First-principles data

[r2SCAN] Be2CdSe3 in Cc: me* = 0.22 m_0